r2SCAN predicts that a regular Si-O bond near the interface of amorphous SiO2 on amorphous InGaZnO4 (0.4 Å into the amorphous InGaZnO4 from interface 1, total charge 0, reaction: among the atoms of Si-O + a free H atom, a step that breaks In-O, In-O and Zn-O and forms In-O, Zn-O, Zn-O and O-H) (remark: one path at one site in one model; a more direct path may be much lower; only H's modes are counted; not checked against measurements) has a zero-point correction to the forward barrier (with hydrogen) of -0.014 eV, a zero-point correction to the forward barrier (with deuterium) of -0.010 eV, a zero-point correction to the reverse barrier (with hydrogen) of -0.219 eV, a zero-point correction to the reverse barrier (with deuterium) of -0.155 eV, a zero-point correction to the reaction energy (with hydrogen) of 0.205 eV and a zero-point correction to the reaction energy (with deuterium) of 0.145 eV.
r2SCAN gives a Si dangling bond (backed by two O and one Si) near the interface of SiO2 on Si0.75Ge0.25(110) strained to Si (1.4 Å into the amorphous SiO2 from interface 1, total charge 0, reaction: Si• + NH3 → Si-NH2 + H) (remark: one path at one site in one model; the released atom ends up bonded, not free; an end point may not be fully relaxed; more than one step, with one saddle converged; the path dips below its end; only H's modes are counted; not checked against measurements) a zero-point correction to the forward barrier (with hydrogen) of -0.036 eV, a zero-point correction to the forward barrier (with deuterium) of -0.025 eV, a zero-point correction to the reverse barrier (with hydrogen) of 0.156 eV, a zero-point correction to the reverse barrier (with deuterium) of 0.110 eV, a zero-point correction to the reaction energy (with hydrogen) of -0.192 eV and a zero-point correction to the reaction energy (with deuterium) of -0.136 eV.
r2SCAN predicts that a C dangling bond (backed by three Si) near the interface of nitrided SiO2 on 4H-SiC(11-20) (0.7 Å into the 4H-SiC from interface 2, total charge 0, reaction: C• + H2 → C-H + H) (remark: one path at one site in one model; only H's modes are counted; the same calculation in HSE06 missed its lab check) has a zero-point correction to the forward barrier (with hydrogen) of -0.058 eV, a zero-point correction to the forward barrier (with deuterium) of -0.041 eV, a zero-point correction to the reverse barrier (with hydrogen) of -0.051 eV, a zero-point correction to the reverse barrier (with deuterium) of -0.036 eV, a zero-point correction to the reaction energy (with hydrogen) of -0.007 eV and a zero-point correction to the reaction energy (with deuterium) of -0.005 eV.
r2SCAN gives a Si dangling bond (backed by three Si, a model of the Pb1 centre) near the interface of SiO₂ layer on Si(001) (0.6 Å into the Si from interface 2, total charge 0, reaction: Si-H + H2O → Si-OH + H2) (remark: one path at one site in one model; the products have a lower arrangement; only H's modes are counted; not checked against measurements) a zero-point correction to the forward barrier (with hydrogen) of -0.183 eV, a zero-point correction to the forward barrier (with deuterium) of -0.130 eV, a zero-point correction to the reverse barrier (with hydrogen) of -0.054 eV, a zero-point correction to the reverse barrier (with deuterium) of -0.038 eV, a zero-point correction to the reaction energy (with hydrogen) of -0.129 eV and a zero-point correction to the reaction energy (with deuterium) of -0.091 eV.
r2SCAN gives an O vacancy near the interface of amorphous Al2O3 on amorphous InGa3Zn2O8 (4.9 Å into the amorphous InGa3Zn2O8 from interface 1, total charge 0, reaction: the O vacancy + H2 → 2 H on its cations) (remark: one path at one site in one model; only H's modes are counted; not checked against measurements) a zero-point correction to the forward barrier (with hydrogen) of -0.107 eV, a zero-point correction to the forward barrier (with deuterium) of -0.076 eV, a zero-point correction to the reverse barrier (with hydrogen) of -0.082 eV, a zero-point correction to the reverse barrier (with deuterium) of -0.058 eV, a zero-point correction to the reaction energy (with hydrogen) of -0.025 eV and a zero-point correction to the reaction energy (with deuterium) of -0.018 eV.